Calculated properties

| Compound | Space group | System | Functional | Result |
|---|---|---|---|---|
| Sc2ZrAs2SeS | Pmmm | 1 + 1 superlattice | WC | mean density of states in a window of roughly ±0.4 eV centred on EF 0.359 states/eV per atom |
| Sc2NbVSi4 | Pm | 2 + 2 superlattice | DFT (PBE) | mean density of states in a window of roughly ±0.4 eV centred on EF 0.459 states/eV per atom |
| Co3Pd | Imm2 | - | EAM (force field) | average volume per atom 12 Å³/atom |
| ordered Mo0.5W0.5SiC2 | P3m1, no. 156 | m/n superlattice, m = 1, n = 1 | PET-OMat-S (machine-learned potential) | average volume per atom 12 Å³/atom |
| tin disulfide (SnS2) | - | sheet, 2L, θ = 180°, S atop Sn | PBE+D3(BJ) | ionization potential 6.7 eV |
| TiTa2VC2 | Pm | - | r2SCAN meta-GGA | lattice constant a 4.838 Å; lattice parameter b 3.072 Å; lattice parameter c 5.202 Å; mass per unit volume 10.45 g/cm^3; ⟨dNN⟩ 2.098 Å; interaxial angle β in the conventional cell 94.69 ° |
| NiWNb2Mo4 | P4/mmm, no. 123 | m/n superlattice, m = 1, n = 1 | DFT (PBE) | average volume per atom 16 Å³/atom |
| Cu3Ga | P63/mmc, no. 194 | - | WC | formation energy from the elements -0.1 eV/atom |